Computed values

formula	symmetry	method	cell volume per atom [Å3/atom]
Cd2Al2S2Se3	P-3m1	rev-vdW-DF2	23.5